DFT results

We ran r²SCAN with HSE06 band edges on Ti<sub>Hf</sub> in hafnon (HfSiO<sub>4</sub>) (remark: less sure for a partly filled d or f shell; the host's gap may be too narrow; this method missed its lab check) and found that its E(-/0) - E<sub>VBM</sub> is 4.17 eV, its E<sub>CBM</sub> - E(-/0) is 3.07 eV, its E(2-/-) - E<sub>VBM</sub> is 6.32 eV and its E<sub>CBM</sub> - E(2-/-) is 0.93 eV. When As-doped 4H-SiC (P6₃mc, 3.0×10²¹ cm⁻³, 6.25% of Si sites substituted) (neutral dopant in a periodic supercell, quasi-cubic site with 4 C neighbors, undoped r2SCAN lattice parameters, 3m site symmetry, without SOC) is calculated with TASK on r²SCAN geometries (remark: not checked against measurements; another form is close in energy, and other methods may prefer it; the band is ill-defined at some k-points), the Fermi velocity relative to that of the undoped band, corrected for supercell zone folding is 0.99, the spectral weight of the unfolded band at the Fermi surface is 82 %, the As character of the band at the Fermi surface is 19 % and the pre-doping band weight on the replaced atom at E<sub>F</sub> is 4.1 %. We ran ωB97M(2)//PBE0-D3(BJ) on the gas-phase reaction Ge(NMe2)4 + H2S → Ge(NMe2)3(SH) + HNMe2 (remark: not checked against measurements; the barrier from the reactants' complex may be much higher) and found that its ΔH‡ (298 K), one step, relative to separated reactants is 61.6 kJ mol⁻¹. We ran optB88-vdW//rev-vdW-DF2 on a (310)-oriented surface of CuAl intermetallic (C2/m) (outer planes as cut: Al/Cu/Cu/Al2 at depths of 0.0/0.2/0.5/0.9 Å, axes: 12.1 × 4.1 × 6.9 Å) (remark: not checked against measurements) and found that its work function is 4.43 eV. We ran r²SCAN+rVV10 on the reaction SiHCl3(g) → SiHCl2* + Cl* (dissociative adsorption) at the two atoms of one dimer (bare Si and bare Si) on H-passivated Si(001)-2×1, except at the reaction site, with a single subsurface Sb atom just below that site (surface cell area 2.36 nm²) (remark: this method missed its lab check on barriers; a lower path may exist) and found that its activation energy from the adsorbed state is 0.31 eV, its TS energy vs. separated reactants is -0.06 eV, its reverse reaction barrier is 1.45 eV and its overall barrier height, largest energy difference between any state and a later, higher one is 0.31 eV. When a Si dangling bond (backed by two Si and one O) with B in place of the Si near the interface of Al2O3 on Si(001) (0.6 Å into the Si from interface 2, the lower (001) face of Si against Al2O3) is calculated with HSE06 hybrid DFT (remark: one site in one model), the net spin magnetic moment in charge state 0 is 0.00 μ_B, the nearest-neighbor distance of the B atom, to O, charge state 0 is 1.35 Å and the IAO-based partial atomic charge on B at total charge 0 is 0.03 e. When Fe<sub>Ga</sub>-V<sub>Ga</sub> in GaN (gallium nitride) (charge -3, spin 5/2, about C1 symmetry, nucleus: N with 1 Fe at 1.83 Å and 2 Ga at 1.85 to 1.86 Å, 1.83 Å from the atom with the most spin) is calculated with HSE06 hybrid DFT, the principal component of A(¹⁴N) with the smallest absolute value is 4.22 MHz, the ¹⁴N A-tensor eigenvalue of intermediate magnitude is 6.76 MHz, the largest-magnitude principal value of the ¹⁴N hyperfine tensor is 9.75 MHz and the part of the ¹⁴N hyperfine constant a<sub>iso</sub> due to core-electron spin polarization is -3.36 MHz. When the aqueous species Co(C<sub>2</sub>H<sub>4</sub>NO<sub>2</sub>)(H<sub>2</sub>O)<sub>4</sub>⁺ (octahedral, quartet, ligand bound by 1 amine N and 1 carboxyl O; ligand, in any protonation state: glycinate) is calculated with ωB97M-V/SMD//B3LYP-D4 with no outer waters, the ligand carboxyl O–Co Wiberg bond order is 0.20, the Wiberg bond index between Co and the amine N of the ligand is 0.21, the lowest Co–OH2 Wiberg bond index is 0.14 and the largest Co–O(water) Wiberg bond index is 0.15. When CH<sub>3</sub>NHCH<sub>2</sub>CH<sub>2</sub>N(CH<sub>3</sub>)CH<sub>3</sub> adsorbed on the Ni/Si-terminated NiSi(111) surface is calculated with r²SCAN+rVV10//rev-vdW-DF2 (remark: the same calculation in rev-vdW-DF2 missed its lab check on binding energies), the adsorption free energy in the harmonic approximation at 200 °C and 10 Pa is -0.52 eV, the adsorption free energy in the harmonic approximation at 300 °C and 10 Pa is -0.20 eV and the adsorption free energy in the harmonic approximation at 400 °C and 10 Pa is 0.12 eV. When ZrO<sub>2</sub>:Sc (Pca2₁, 6.25% cation-site substitution, 1.56% of O sites vacant for charge balance) (+1% biaxially strained (001) film, disorder represented by a single Zr<sub>30</sub>Sc<sub>2</sub>O<sub>63</sub> SQS, concerted polarization flip, polar and spacer layers exchanging roles) is calculated with HSE06 on r²SCAN+rVV10 geometries, the theoretical band gap (at the transition state) is 5.36 eV. We ran r²SCAN+rVV10 on the reaction HF(g) → HF(surface, split or whole) on HF/m-HfO<sub>2</sub>(-111) at a coverage of 0.8 HF per nm², starting from the clean surface (surface unit cell of 1.31 nm²) (remark: not checked against measurements; a rebuilt layer, which a real surface needn't reach) and found that its mean reaction energy between zero coverage and this coverage is -2.24 eV. When Cr<sub>i</sub> in GaAs (gallium arsenide) is calculated with DD-RSH-CAM, the nearest-neighbour Cr–Ga distance, charge state +2 is 2.66 Å and the nearest-neighbour Cr–As distance, charge state +1 is 2.55 Å. We ran r²SCAN+rVV10 on polar Pca21 ZrO<sub>2</sub> containing 6.25 Y atoms per 100 cation sites and 1.56 compensating vacancies per 100 O sites (dopants successively filling adjacent cation sheets normal to [001]) (Pbcm-mediated uniform switching, O displaced through the metal planes, Zr<sub>30</sub>Y<sub>2</sub>O<sub>63</sub> supercell, no external stress) (remark: this method missed its lab check; real films switch at far lower fields) and found that its intrinsic switching field from the maximum slope of the energy path, forward is 14.5 MV/cm and its intrinsic coercive field from max. dE/dP along the path, backward switching is 14.6 MV/cm. We ran LAK on r²SCAN geometries on a Zn atom (bonded to 4 O at 1.96 to 2.07 Å) in low-density amorphous InGaZnO<sub>4</sub> (5.53 g/cm³) (quenched structure 5, no defects) (remark: such values missed their lab check; a learned potential made the glass) and found that its QCC C_Q for Zn-67 is 41.9 MHz. When the formation of SiH* and an adsorbed chlorine atom from SiHCl* on silicon-terminated C49-type TiSi<sub>2</sub>(021) (Miller indices for a < c < b) is calculated with harmonic transition-state theory on r²SCAN+rVV10//rev-vdW-DF2 (remark: the same calculation in rev-vdW-DF2 missed its lab check on barriers), the log10 of the forward rate coefficient in s⁻¹ at 200 °C is 8.7, the log10 of the forward rate coefficient in s⁻¹ at 300 °C is 9.4, the log10 of the forward rate coefficient in s⁻¹ at 400 °C is 9.9 and the log10 of the reverse reaction rate per site in s⁻¹ at unit coverages and 300 °C is 3.7. When the gas-phase reaction Ga(NH2)2(NMe2) → Ga(NH2)2 + NMe2 is calculated with a collision-limit estimate on r²SCAN-D4//PBE0-D3(BJ) (remark: not checked against measurements), the log10 of an upper bound on the high-pressure rate constant in s⁻¹ at 200 °C is -12.2, the log10 of an upper bound on the high-pressure rate constant in s⁻¹ at 300 °C is -6.8 and the log10 of an upper bound on the high-pressure rate constant in s⁻¹ at 400 °C is -2.9. We ran RPBE//rev-vdW-DF2 on the reaction Al(CH3CH(CH2)CH3)(EtCp)* → Al(EtCp)* + CH3CH(CH2)CH3* on Al/Ni-terminated NiAl(110) and found that its barrier height from the adsorbed reactant to the transition state is 0.41 eV. When substitutional vanadium on the Si site in α-quartz SiO<sub>2</sub> (P3<sub>2</sub>21) (net spin moment: 1 μB for charge 0, 2 μB for charge -1) is calculated with r2SCAN meta-GGA (remark: such values missed their lab check), the spectral width of the emission at T = 0 K (e⁻ capture, initial q = 0) is 0.67 eV and the emission bandwidth at 0 K for hole capture by a center of charge -1 is 0.65 eV. When F2 O2 W1 (Cmcm) is calculated with RPBE//rev-vdW-DF2 (remark: not checked against measurements; has imaginary modes), the enthalpy of formation (from solid W and O₂ gas and F₂ gas) is -2.32 eV atom⁻¹. When atomic O adsorbed on chlorinated rutile TiO2(110), with 2.6 terminal Cl and 2.6 bridging Cl per nm² (coverage 0.87 per nm²) is calculated with r²SCAN+rVV10 (remark: a bond of the surface opens), the closest bonding distance of adsorbate O to surface Ti is 1.79 Å. We ran LAK + Boltzmann transport with a constant mean free path on Sr<sub>2</sub>N (strontium nitride) (R-3m) (r2SCAN-optimized geometry) (remark: not checked against measurements; without dispersion, so weakly bound layers or chains may lie too far apart) and found that its transverse orbital magnetoresistance Δρ/ρ at Bλ = 100 T nm (averaged over three axes) is 0.20 %, its transverse orbital magnetoresistance Δρ/ρ at Bλ = 1000 T nm (averaged over three axes) is 16 %, its orbital magnetoresistance with field parallel to current (average of three axes, B times mean free path = 100 T nm) is 0.17 % and its orbital magnetoresistance with field parallel to current (average of three axes, B times mean free path = 1000 T nm) is 15 %. When the gas-phase reaction TiF4(OMe2) → TiF4 + Me2O is calculated with a collision-limit estimate on r²SCAN-D4//PBE0-D3(BJ) (remark: not checked against measurements), the log10 of an upper bound on the high-pressure rate constant in s⁻¹ at 200 °C is 10.7, the log10 of an upper bound on the high-pressure rate constant in s⁻¹ at 300 °C is 11.9 and the log10 of an upper bound on the high-pressure rate constant in s⁻¹ at 400 °C is 12.7. When a (100)-oriented surface of Si (Fd-3m) (19.0 Å thick slab, cleaved between atomic planes separated by 1.36 Å, reconstructed in a 7.69 Å × 7.69 Å surface cell) is calculated with r2SCAN meta-GGA (remark: on a k-mesh that may miss the band edges), the theoretical energy gap of the slab with surface states taken into account is 0.26 eV. We ran rev-vdW-DF2 on bulk solid Y(C<sub>5</sub>H<sub>5</sub>)<sub>3</sub> (molecules joined by long bonds, space group P21/c, 8 formula units per primitive cell, hypothetical packing copied from the Ho analogue) and found that its calculated density is 1.670 g/cc and its lattice parameter (unique axis) is 14.078 Å.